According to HSE06+BSE, monoclinic CaHfSi₂O₇ (C2) has a binding energy E_bind of the lowest momentum-direct exciton of 1.059 eV, an EX (lowest bright state) of 6.057 eV and an index of refraction at 589 nm (excitons included) of 1.836.
According to HSE06+BSE, Na2CaGeCl6 (R3) has a binding energy E_bind of the lowest momentum-direct exciton of 0.881 eV, an EX (lowest bright state) of 4.220 eV and an index of refraction at 589 nm (excitons included) of 2.009.
At the HSE06+BSE level, tetragonal Cs₂GeF₂Cl₄ (I4/mmm) (P = 3 GPa) shows a binding energy E_bind of the lowest momentum-direct exciton of 1.357 eV and an index of refraction at 589 nm (excitons included) of 1.792.
At the HSE06+BSE level, Cs2K3LiF6 (C2) shows a binding energy E_bind of the lowest momentum-direct exciton of 1.553 eV, an EX (lowest bright state) of 5.725 eV and an index of refraction at 589 nm (excitons included) of 1.492.
In experiments on unstrained SiO2 (tridymite, Cc), the refractive index is 1.47 (at 589 nm, average over directions). In experiments on unstrained SiO2 (α-quartz, P3121), the exciton binding energy is 0.6 eV (single crystal, approximate, absorption edge minus first exciton peak). At the HSE06+BSE level, SiO2 (Cc) (-0.8% biaxial strain in the (010) plane) shows a binding energy E_bind of the lowest momentum-direct exciton of 1.286 eV and an index of refraction at 589 nm (excitons included) of 1.545.
When NaN3 (R-3m) is measured, the refractive index is 1.52 (along c). At the HSE06+BSE level, tetragonal NaN₃ (I4/mcm) shows a binding energy E_bind of the lowest momentum-direct exciton of 2.232 eV and an index of refraction at 589 nm (excitons included) of 1.821.